Compound  Space group  Theory  Result
Ca$_{2}$Rh$_{2}$ZnAl  Ibam, orthorhombic  r2SCAN  number of electrons in occupied 4d states per Rh atom 8.9; barycentre of the filled part of the Rh 4d band referenced to the Fermi energy -2.20 eV; number of electrons in occupied 3d states per Zn atom 10; barycentre of the filled part of the Zn 3d band referenced to the Fermi energy -7.16 eV; number of electrons in occupied 3p states per Al atom 2.2; barycentre of the filled part of the Al 3p band referenced to the Fermi energy -3.57 eV
LaY2Pt2AgIn3  Amm2  r2SCAN  number of electrons in occupied 5d states per Pt atom 9.0; barycentre of the filled part of the Pt 5d band referenced to the Fermi energy -3.29 eV; number of electrons in occupied 4d states per Ag atom 9.7; barycentre of the filled part of the Ag 4d band referenced to the Fermi energy -5.56 eV; number of electrons in occupied 5s states per In atom 1.2; barycentre of the filled part of the In 5s band referenced to the Fermi energy -5.79 eV
Fe$_{4}$AuAl$_{5}$  P4/mmm, tetragonal  r2SCAN  number of electrons in occupied 3d states per Fe atom 7.0; barycentre of the filled part of the Fe 3d band referenced to the Fermi energy -2.23 eV; number of electrons in occupied 5d states per Au atom 9.6; barycentre of the filled part of the Au 5d band referenced to the Fermi energy -6.09 eV; number of electrons in occupied 3p states per Al atom 2.4; barycentre of the filled part of the Al 3p band referenced to the Fermi energy -4.34 eV
La2OSe2  Ibam  r2SCAN  number of electrons in occupied 4p states per Se atom 4.7; normalized first moment of the occupied Se 4p projected density of states about the VBM -1.51 eV
C$_{8}$H$_{14}$Cl$_{4}$CuN$_{4}$S$_{2}$  P$\bar{1}$, triclinic  r²SCAN+rVV10  number of electrons in occupied 1s states per H atom 0.6; normalized first moment of the occupied H 1s projected density of states about the VBM -6.47 eV; number of electrons in occupied 3p states per S atom 3.7; normalized first moment of the occupied S 3p projected density of states about the VBM -3.95 eV; number of electrons in occupied 3p states per Cl atom 5.6; normalized first moment of the occupied Cl 3p projected density of states about the VBM -2.14 eV
Ba$_{4}$Mn$_{2}$PtO$_{10}$  Cmce, orthorhombic  r²SCAN+U  number of electrons in occupied 5p states per Ba atom 5.9; normalized first moment of the occupied Ba 5p projected density of states about the VBM -11.02 eV; number of electrons in occupied 3d states per Mn atom 4.8; normalized first moment of the occupied Mn 3d projected density of states about the VBM -3.85 eV; number of electrons in occupied 5d states per Pt atom 7.6; normalized first moment of the occupied Pt 5d projected density of states about the VBM -3.74 eV
ZnSnP$_{4}$O$_{12}$  C2/c, monoclinic  r2SCAN  number of electrons in occupied 3p states per P atom 1.1; normalized first moment of the occupied P 3p projected density of states about the VBM -6.89 eV; number of electrons in occupied 2p states per O atom 4.9; normalized first moment of the occupied O 2p projected density of states about the VBM -4.29 eV
TlSc$_{2}$IO$_{8}$  Cmmm, orthorhombic  r2SCAN  number of electrons in occupied 6s states per Tl atom 0.8; normalized first moment of the occupied Tl 6s projected density of states about the VBM -5.38 eV; number of electrons in occupied 6p states per Tl atom 0.7; normalized first moment of the occupied Tl 6p projected density of states about the VBM -3.22 eV; number of electrons in occupied 3d states per Sc atom 1.1; normalized first moment of the occupied Sc 3d projected density of states about the VBM -2.81 eV